DFT results

When the band of the O-H stretch of weakly hydrogen-bonded OH bonded to Si (the higher in wavenumber of 2 such; 3 modes per cell) at the reacting site before the step O-H* + RuCpEt(CO)2 → O-Ru(C5H5)(CO)2* + C2H6 on α-cristobalite SiO2(101) with 4.9 single silanols per nm² (1.6 nm² cell) is calculated with DFT-PBEsol (remark: such values missed their lab check in r2SCAN+rVV10), the mean harmonic wavenumber weighted by IR intensity is 3589 1/cm. When Ta(CH3O)3(NH2)* dissociation into Ta(CH3O)2(NH2)* + CH3O* on the nitrogen-terminated (10-11) surface of ε-TaN is calculated with optB88-vdW//rev-vdW-DF2 (remark: the same calculation in rev-vdW-DF2 missed its lab check), the barrier height from the adsorbed reactant to the transition state is 0.78 eV. When an In atom (bonded to 5 O; 3.08 Å from the defect) at an O vacancy holding one H (charge -1; as H on metal; the missing O was bonded to 1 In and 2 Ga; nearest metals Ga at 1.7 Å, Ga at 2.1 Å, Ga at 2.5 Å, In at 3.2 Å and In at 3.4 Å) in a-In–Ga–Zn–O with cation ratio In:Ga:Zn = 1:2:1 is calculated with DFT-r2SCAN (remark: not checked against measurements; a learned potential made the glass; metals trap two of the electrons, and in HSE06 such forms are almost never as stable as charge +1; includes a lasting rearrangement of the glass; without the cell's charged background, about 0.2 eV higher per unit of positive charge; with the core hole its sign may differ), the In 1s binding energy shift without final-state effects, relative to the In average in the defect-free film is -0.29 eV and the ΔEB(In 1s, initial state) with respect to the same site in the defect-free cell is -0.08 eV. When TiCpCl3 adsorbed on Si/Ti-terminated C54-TiSi2(131) (axes a < b < c) is calculated with rev-vdW-DF2 (remark: some starts fell apart, so it may be short-lived), the shortest adsorbate-to-substrate Ti–Si bond distance is 2.52 angstrom, the shortest bond between an Ti atom of the adsorbate and an Ti atom of the surface is 3.27 angstrom, the shortest adsorbate-to-substrate Cl–Ti bond distance is 2.37 angstrom, the max. Ti-C bond length (adsorbate) is 2.45 angstrom, the d_max(C-C) within the adsorbate is 1.42 angstrom and the max. Ti-Cl bond length (adsorbate) is 2.63 angstrom. When a single Y atom adsorbed on Ag(111) is calculated with RPBE (remark: the same calculation in r2SCAN+rVV10 missed its lab check on barriers), the hopping barrier along the easiest diffusion direction is 0.006 eV. We ran r2SCAN molecular dynamics on a recoiling Al atom in AlSb (F-43m) (bonded to 4 Sb, 144-atom cell at 0 K, kicked along [-1 1 0.2], 43° from pointing at a bonded neighbour, on a line that passes 0.6 Å from the Al atom 4.3 Å ahead) (remark: not checked against measurements) and found that its minimum recoil energy to leave any persistent lattice defect is 9.52 eV and its displacement threshold energy Ed for creating a Frenkel pair of any atom is 9.52 eV. When a B-on-C substitution (B_C) in 3C-SiC (net spin 1 μB at charge 0 and 0 μB at charge -1) is calculated with HSE06 + one-dimensional multiphonon theory (remark: the carrier changes its orbital on the way; from an extrapolated curve; near or past the s-wave limit, so it only shows fast capture; such values missed their lab check badly, and real capture can be far faster), the direct NMP hole capture cross section, 300 K, charge state -1 is 1.1e-13 cm², the direct NMP hole capture cross section, 150 K, charge state -1 is 2.1e-13 cm², the direct NMP hole capture cross section, 450 K, charge state -1 is 8.4e-14 cm², the direct multiphonon hole capture coefficient at 300 K for the defect in charge state -1 is 9.9e-07 cm³/s and the activation energy of the hole capture cross section near 300 K for charge state -1 is -0.02 eV. When a B atom (bonded to 3 H, and to O of the surface) of intact adsorbed BH3 on bare (0001) surface of α-Al2O3 (coverage 0.73 per nm²) is calculated with HSE06 ΔSCF on r2SCAN+rVV10 geometries (remark: not checked against measurements), the shift in B 1s core ionisation energy relative to boron attached to 3 H in BH3 gas is -3.10 eV. When a Nb-on-Si substitution (Nb_Si) in zinc-blende Si0.5Ge0.5 (F-43m, #216) (an ordered alloy, charge -1, spin 1, about Td symmetry) is calculated with DD-PBE0 on HSE06 geometries, the summed spin population Σρ(Ge) is 0.30 electrons, the summed spin population Σρ(Nb) is 1.47 electrons and the summed spin population Σρ(Si) is 0.24 electrons. We ran r2SCAN with a full core hole on an O atom (of a hydroxyl; neighbours Ga at 1.93 Å (which has 4 O), In at 2.33 Å (6 O), In at 2.60 Å (6 O); H at 0.973 Å; 0.97 Å from the defect) at interstitial H (charge +1; as a hydroxyl; nearest metals Ga at 2.4 Å, Zn at 2.7 Å, In at 2.7 Å, Ga at 2.8 Å and In at 3.2 Å) in a-In–Ga–Zn–O with cation ratio In:Ga:Zn = 3:2:1 (remark: such values missed their lab check; a learned potential made the glass) and found that its shift in the O K-edge absorption threshold with respect to the same atom without the defect is 2.01 eV and its change in oxygen K-edge X-ray absorption centroid energy from that of the same atom without the defect is 0.76 eV. When diffusion of interstitial Na in zinc-blende ZnS (path: the lowest for long-range travel, charge +1) is calculated with DFT-r2SCAN (remark: not checked against measurements), the energy barrier to migration with the cell volume changed hydrostatically by -1.5% is 1.038 eV, the energy barrier to migration with the cell volume changed hydrostatically by +1.5% is 0.919 eV, the activation energy for migration in the most favorable orientation, (001) biaxial strain of -2% is 1.004 eV, the activation energy for migration in the most favorable orientation, (001) biaxial strain of +2% is 0.863 eV, the Em under [110] uniaxial stress at -1% strain (most favourable orientation) is 0.958 eV and the Em under [110] uniaxial stress at +1% strain (most favourable orientation) is 0.909 eV. We ran RPBE//r2SCAN+rVV10 on the removal of one surface atom as CBr(g) on diamond(100)-(2×1), with one H on each dimer atom, after replacing 1.0 H per nm² by Br (1.01 nm² cell) (remark: not checked against measurements; an upper bound) and found that its minimum removal energy over the sites sampled, any ligands coming from the surface is 8.17 eV. When a Mo atom (bonded to 4 N, and to O and Ru of the surface) of intact adsorbed Mo(NtBu)2(NMe2)2 on Ru(0001) with one hcp-bound O atom per four top-layer Ru atoms (2×2 periodicity) (coverage 0.57 per nm²) is calculated with r2SCAN ΔSCF on r2SCAN+rVV10 geometries (remark: its lab check passed, but had no case like this; its calibration, in a metal, may not carry over; less sure for a transition metal in a compound), the binding energy of the Mo 3d5/2 photoemission line (zero at the Fermi level, calibrated using one measured line) is 229.37 eV. We ran HSE06 on r2SCAN geometries on an O atom (bonded to 2 In and 2 Ga; to 1 In and 2 Ga without the defect; 3.49 Å from the defect) at an O vacancy (charge 0; the missing O was bonded to 1 In and 2 Ga; nearest metals In at 1.3 Å, Ga at 1.6 Å, In at 3.5 Å, Ga at 3.5 Å and Ga at 3.5 Å) in amorphous InGaO_x (In/Ga = 1/1) (remark: such values missed their lab check; a learned potential made the glass; includes a lasting rearrangement of the glass; the sign means little, as η is near 1) and found that its NQCC C_Q for ¹⁷O is -2.91 MHz. We ran HSE06 on r2SCAN+rVV10 geometries on polar Pca2₁ HfO2 with cation-site Y and anion-site H fractions of 6.25% and 3.12% respectively (stress-free, one quasi-random Hf30Y2O62H2 cell) (remark: not checked against measurements) and found that its calculated bandgap energy (counting any defect levels) is 5.96 eV. We ran HSE06 on r2SCAN geometries on an O atom (bonded to 3 Ga; 2.96 Å from the defect) at interstitial H (charge -1; as a hydroxyl; nearest metals Ga at 2.4 Å, In at 2.8 Å, Ga at 2.9 Å, Ga at 3.1 Å and Ga at 3.4 Å) in amorphous InGaO_x (In/Ga = 1/2) (remark: such values missed their lab check; a learned potential made the glass; metals trap two of the electrons, and in HSE06 such forms are almost never as stable as charge +1) and found that its NQCC C_Q for ¹⁷O is 6.16 MHz.